Formula  Symmetry  System  measured  Theory  Computed band gap [eV]
nickel chromite  Fd-3m, cubic  (001)-plane biaxial strain: +3%  unstrained NiCr2O4 (spinel, Fd-3m): optical gap 1.8 eV (ceramic, 298 K, UV-Vis absorption)  DFT-PBEsol  0.00
LaYGa2O6  R32, rhombohedral  at 5 GPa  -  HSE06@PBE  5.42
TiGeO4  P-4m2, tetragonal  keeping the HfGeO4 lattice  -  HSEsol  2.51
Mn2PtNi5  P4/mmm, tetragonal  uniaxial strain ∥ [100]: -3%  -  DFT (LDA)  0.00
LaAl2B  P6222, hexagonal  -  -  DFT-PBEsol  0.00
LiCa3MgB3N6  R-3m, rhombohedral  (0001) in-plane biaxial strain of +3.6%, no out-of-plane cell relaxation  -  DFT-HSE06  2.99
Ba2Bi2O5  P21/c, monoclinic  -  -  mBJ  2.77
HfZrN2O  Cm, monoclinic  (010)-plane biaxial strain: +1.5%  -  HSE06@PBE  3.04
anti-CdI2-type dititanium oxide  -  (0001)-plane biaxial strain: -3%  -  SCAN  0.00
diamond (carbon)  -  (111)-plane biaxial strain: +1%  unstrained C (diamond, Fd-3m): band gap 5.48 eV (CVD)  non-SCC DFTB (tight binding)  7.49
HfSi3CGe3  Pmm2, orthorhombic  -  -  DFT (LDA)  0.00
ZrNiGe2Si2  F222, orthorhombic  -  -  DFT (LDA)  0.00